When Ca7Cu16MoS16 [C2/m] is calculated with r²SCAN, the ΔE_f is -0.96 eV per atom.